When CaTi2Ga4 (space group I4/mmm) is calculated with DFT-r2SCAN, the V/N is 17.9 Å³ per atom.

When Li2FeGeO4 (space group I212121) is calculated with r²SCAN+U, the V/N is 11.6 Å³ per atom.

When SrMn2N2 (space group #164) is calculated with r²SCAN+rVV10, the density ρ is 5.48 g cm⁻³, the energy relative to competing phases is 54 meV per atom and the cohesive energy is 4.40 eV per atom.

When Cu2InVS4 (space group #3) is calculated with DFT-r2SCAN, the density ρ is 3.55 g cm⁻³, the energy relative to competing phases is 110 meV per atom and the cohesive energy is 4.01 eV per atom.

We ran DFT-r2SCAN on CaRu2As2 (space group I4/mmm) and found that its rigidity modulus is 59 GPa and its tensile modulus is 148 GPa.

When TlFeF4 (space group #11) is calculated with r²SCAN+U, the maximum on-site magnetic moment is 4.04 μ_B, the spontaneous magnetization is 0.00 T and the energy change from FM to the most stable non-FM ordering is -97 meV per magnetic atom.

When AgCuHgCl4 (space group #82) is calculated with DFT-HSE06, the V/N is 28.1 Å³ per atom.

When Li2Tl2SnTe4 (space group Fmm2) is calculated with r²SCAN+rVV10, the V/N is 30.1 Å³ per atom.

When AcGa2Si2 (space group #139) is calculated with DFT-r2SCAN, the enthalpy of formation is -0.30 eV per atom.

When Li3Mn2SnAs (space group #99) is calculated with DFT-HSE06, the V/N is 18.2 Å³ per atom.

We ran DFT-HSE06 on LuScSi2O7 (space group #5) and found that its calculated direct band gap is 6.71 eV.

When WRuB2 (space group #26) is calculated with DFT-r2SCAN, the rigidity modulus is 120 GPa and the tensile modulus is 322 GPa.

When SrPbCu2O4 (space group Imm2) is calculated with DFT-r2SCAN, the V/N is 13.5 Å³ per atom.

We ran DFT-r2SCAN on HfCu2Zn (space group #225) and found that its V/N is 14.3 Å³ per atom.

When ThIn (space group P-62m) is calculated with DFT-r2SCAN, the enthalpy of formation is -0.14 eV per atom.

We ran r²SCAN+D4 on ordered Hg0.75Cd0.25Cl (space group #12) and found that its net magnetization is 0.00 Bohr magnetons per atom.

Measurements on InSb (zincblende, F-43m) find a formation enthalpy of -30.5 kJ/mol (300 K). When wurtzite InSb is calculated with HSEsol, the enthalpy of formation is -0.19 eV per atom.

We ran DFT-r2SCAN on Nb2IrZn3 (space group #194) and found that its enthalpy of formation is -0.31 eV per atom.

When LiPN2 (space group #122) is calculated with DFT-r2SCAN, the net magnetization is 0.00 Bohr magnetons per atom.

We ran r²SCAN+rVV10 on CsAgC4Cl2 (space group #11) and found that its rigidity modulus is 32 GPa and its tensile modulus is 82 GPa.

When YFeCo2Ni2 (space group #65) is calculated with DFT-r2SCAN, the maximum on-site magnetic moment is 2.89 μ_B, the spontaneous magnetization is 0.93 T, the spin polarization ratio at the Fermi energy (absolute value) is 69 % and the energy change from FM to the most stable non-FM ordering is 35.7 meV per magnetic atom.

When Lu3Ni2PdIn3 (space group #189) is calculated with DFT-r2SCAN, the net magnetization is 0.00 Bohr magnetons per atom.

When ZnCo3S4 (space group #121) is calculated with DFT-HSE06, the electronic band gap at the HSE06 level is 2.52 eV.

When Cs2KYBr6 (space group #15) is calculated with r²SCAN+rVV10, the net magnetization is 0.00 Bohr magnetons per atom.

We ran DFT-r2SCAN on RhVO4 (space group #113) and found that its density ρ is 5.99 g cm⁻³ and its cohesive energy is 5.42 eV per atom.

When TlHg2SbTe4 (space group #164) is calculated with r²SCAN+rVV10, the bulk modulus B0 is 38 GPa.

When Hg3Au2S4 (space group I222) is calculated with r²SCAN+rVV10, the V/N is 24.5 Å³ per atom.

We ran DFT-r2SCAN on SrNb2O6 (space group P63/mcm) and found that its ion-clamped dielectric constant is 4.10, its minimum optical phonon frequency at q = 0 is -103 cm⁻¹ and its wavenumber of the highest vibrational mode at the Brillouin zone center with TO–LO splitting is 743 cm⁻¹.

When PtXeF6 (space group #2) is calculated with r²SCAN+D4, the V/N is 16.8 Å³ per atom.

When Li2VF4 (space group #65) is calculated with r²SCAN+U, the maximum on-site magnetic moment is 2.22 μ_B, the spontaneous magnetization is 0.00 T and the energy change from FM to the most stable non-FM ordering is -38 meV per magnetic atom.

As measured, CdGa2O4 (Fd-3m) has a formation enthalpy of -1355 kJ/mol (298 K). When CdGa2O4 spinel is calculated with DFT-r2SCAN, the enthalpy of formation is -1.86 eV per atom.

When SrSc2F8 (space group #12) is calculated with DFT-HSE06, the net magnetization is 0.00 Bohr magnetons per atom.